With MACE-MPA-0+D3(BJ) (machine-learned potential), we obtain for HfGe2SiO8 [No. 65] (+2.4% uniaxial strain along [010]) a strain energy per atom of 7.819 meV atom⁻¹ and a uniaxial stress σ (positive in tension) of 10.23 GPa. Calculations on TiWGe [No. 189] (+1% biaxial strain in the (11-20) plane) with MACE-MPA-0 (machine-learned potential) yield a strain energy per atom of 2.694 meV atom⁻¹ and a mean in-plane normal stress in the tension-positive convention of 2.695 GPa. With CHGNet 0.3.0 (machine-learned potential), we obtain for CoNi3Si4 [No. 6] (+3% uniaxial strain along [010]) (remark: doubtful: it relaxed to a cell whose proportions differ from the given one's by over 8%) a strain energy per atom of 2.338 meV atom⁻¹ and a uniaxial stress σ (positive in tension) of 2.390 GPa. Calculations on Cd5Se2Te3 [No. 160] (+2.25% shear strain between [1-100] and [11-20]) with DFT (PBE) yield a strain energy per atom of 0.843 meV atom⁻¹ and a shear stress component of 0.355 GPa. With rigid-ion Morse (force field), we obtain for rock-salt MgO (+2% biaxial strain in the (001) plane) a strain energy per atom of 7.068 meV atom⁻¹ and a mean in-plane normal stress in the tension-positive convention of 5.642 GPa. Calculations on Na2NiCl4 [No. 141] (+1.5% biaxial strain in the (001) plane) with PET-OMat-S (machine-learned potential) yield a strain energy per atom of 0.868 meV atom⁻¹ and a mean in-plane normal stress in the tension-positive convention of 0.349 GPa. With SevenNet-0 (machine-learned potential), we obtain for TaNbCo6 [P4/mmm] (+1.8% shear strain between [110] and [001]) a strain energy per atom of 0.998 meV atom⁻¹ and a shear stress component of 1.464 GPa. With DFT (PBE), we obtain for KNbS3 [R3m] (-0.75% uniaxial strain along [0001]) a strain energy per atom of 0.309 meV atom⁻¹ and a uniaxial stress σ (positive in tension) of -0.400 GPa. Calculations on Ta2O5 [No. 55] (-1% biaxial strain in the (001) plane) with DFT (PBEsol) yield a strain energy per atom of 1.184 meV atom⁻¹ and a mean in-plane normal stress in the tension-positive convention of -0.706 GPa. Calculations on CoCu2Al [Immm] (+0.75% biaxial strain in the (001) plane) with PET-OMat-S (machine-learned potential) yield a strain energy per atom of 1.350 meV atom⁻¹ and a mean in-plane normal stress in the tension-positive convention of 2.344 GPa. Calculations on HfTiGe2 [No. 51] (+1% biaxial strain in the (001) plane) with PET-OMAD-S (machine-learned potential) yield a strain energy per atom of 2.354 meV atom⁻¹ and a mean in-plane normal stress in the tension-positive convention of 2.224 GPa. Calculations on a 2D sheet of P (-0.8% uniaxial strain along a shortest lattice vector) with DFT (PBEsol) yield a strain energy per atom of 0.627 meV atom⁻¹ and a uniaxial stress (tension positive) of -0.702 N/m.